Computed values

formula  system  functional  remark  result
amorphous SiO2 with 4.1 OH per nm²  reaction CCTBA → Co2(CO)5(C6H10)* + CO (CCTBA = dicobalt hexacarbonyl tert-butylacetylene) at a full inhibitor layer of (dimethylamino)trimethylsilane (bound by SiMe3(NMe2) + H* → SiC3H9* + C2H7N; 2.8 per nm²), less one molecule per cell,, 1.45 nm² cell, gas at 10 Pa  transition-state theory on r²SCAN+rVV10  not checked against measurements; from a constrained structure, not a true saddle; one patch of a glass that a learned potential made; the slab has a lower form; with estimated vibrations  Arrhenius activation energy of the reaction from the adsorbed state at 250 °C 1.60 eV; log10 of the frequency factor for reaction of the adsorbed molecule in s⁻¹ at 250 °C 14.6; log10 k$_{fwd}$ (k$_{fwd}$ in s⁻¹, adsorbed reactant) at 250 °C -0.9; log10(k_−1/s⁻¹) for the reverse step at 250 °C 10.8; log10 of the reaction probability per surface collision at 250 °C -12.7
TiN(111) with θ(O) = 1 at the next N sites and θ(H) = 1/3 on top of the O  reaction O-H* + Mo(NtBu)2(NMe2)2 → O-Mo(NtBu)2(NMe2)* + HNMe2 (with further changes of bonds; Mo(NtBu)2(NMe2)2 = bis(tert-butylimido)bis(dimethylamido)molybdenum), supercell area 1.62 nm², p$_{gas}$ = 10 Pa  transition-state theory on optB88-vdW//r²SCAN+rVV10  r2SCAN+rVV10 missed its lab check on sticking probabilities; a structure isn't fully relaxed; an upper limit; no saddle was found; other bonds change too  log10 of the net turnover frequency in s⁻¹ at 150 °C, neglecting competing reactions 4.2; log10 of the net turnover frequency in s⁻¹ at 250 °C, neglecting competing reactions 4.1; log10 of the net turnover frequency in s⁻¹ at 350 °C, neglecting competing reactions 4.1; log10 of the net turnover frequency in s⁻¹ at 450 °C, neglecting competing reactions 4.0
a-HfO$_{2}$ with a surface OH coverage of 6.7 per nm²  reaction O-H* + Y(MeCp)3 → O-Y(MeCp)2* + MeCpH (Y(MeCp)3 = tris(methylcyclopentadienyl)yttrium) at a full inhibitor layer of butanethiol (bound by BuSH + OH* → C4H9S* + H2O; 3.3 per nm²), surface cell area 1.19 nm²  optB88-vdW//r²SCAN+rVV10  not checked against measurements; a spectator ligand has slipped on or left its metal; a surface atom is drawn up, over an unknown barrier; an unconfirmed saddle; crowded by its periodic images; one patch of a glass that a learned potential made  activation energy E$_{a}$ referenced to the adsorbed state 2.06 eV
clean (111) facet of Cu  reaction CoCp(CO)2 → C7H4CoO2* + H* (by C-H scission; CoCp(CO)2 = dicarbonyl(cyclopentadienyl)cobalt), surface cell area 0.88 nm²  optB88-vdW//r²SCAN+rVV10  r2SCAN+rVV10 missed its lab check on barriers  apparent activation energy relative to the separated reactants 0.46 eV
clean (110) facet of W  reaction [C6H6N]* + HfCpCl3 → Cl* + [C6H6N]Hf(C5H5)Cl2* (HfCpCl3 = trichloro(cyclopentadienyl)hafnium) at a full inhibitor layer of aniline (bound by aniline → C6H6N* + ½ H2; 2.7 per nm²), supercell area 1.48 nm², p$_{gas}$ = 10 Pa  transition-state theory on optB88-vdW//r²SCAN+rVV10  not checked against measurements; an unconfirmed saddle; with estimated vibrations  log10 k$_{fwd}$ (k$_{fwd}$ in s⁻¹, adsorbed reactant) at 250 °C 7.6
bare Ru(0001)  bis(cyclopentadienyl)cobalt adsorbed on a full inhibitor layer of bis(dimethylamino)dimethylsilane (bound by SiMe2(NMe2)2 → SiC6H17N2* + ½ H2; 1.9 per nm²), 1.57 nm² cell  rev-vdW-DF2//r²SCAN+rVV10  not checked against measurements  molecular adsorption energy, E(surface + molecule) − E(surface) − E(molecule) -0.64 eV
clean (110) facet of Mo  reaction AlCl3 → AlCl* + Cl* + Cl* at a full inhibitor layer of aniline (bound by aniline → C6H6N* + ½ H2; 2.6 per nm²), less one molecule per cell,, surface cell area 1.54 nm²  rev-vdW-DF2//r²SCAN+rVV10  not checked against measurements  apparent activation energy relative to the separated reactants -2.68 eV; activation energy E$_{a}$ referenced to the adsorbed state 0.36 eV; reaction energy before product desorption, relative to the separated reactants -2.89 eV
amorphous Al2O3 with 7.2 OH per nm²  reaction O-[C3H9Si]* + InCp → O-In* + [C3H9Si]C5H5 (InCp = (cyclopentadienyl)indium) at a full inhibitor layer of (dimethylamino)trimethylsilane (bound by SiMe3(NMe2) + H* → SiC3H9* + C2H7N; 2.7 per nm²), less one molecule per cell,, 1.11 nm² cell  r²SCAN+rVV10  one patch of a glass that a learned potential made; the slab has a lower form  Bader charge of the reacting O atom at the transition state -1.53 e; Bader charge of the reacting Si atom at the transition state 2.91 e; Bader charge of the reacting In atom at the transition state 0.71 e; Bader charge of the reacting C atom at the transition state -0.54 e
β-Si3N4(0001) with 6.0 OH and 6.0 NH per nm², carrying the product of Ru(chd)(CO)3 → Ru(chd)(CO)2* + CO  reaction Ru(chd)(CO)2* + H2 → Ru(chd)(CO)2(H2) (which leaves the surface), supercell area 1.50 nm², p$_{gas}$ = 10 Pa  transition-state theory on ωB97M-V//r²SCAN+rVV10  not checked against measurements; the reference surface relaxed to a lower form; the slab has a lower form  log10 of the net turnover frequency in s⁻¹ at 150 °C, neglecting competing reactions -0.4; log10 of the net turnover frequency in s⁻¹ at 250 °C, neglecting competing reactions 0.5; log10 of the net turnover frequency in s⁻¹ at 350 °C, neglecting competing reactions 1.1; log10 of the net turnover frequency in s⁻¹ at 450 °C, neglecting competing reactions 1.6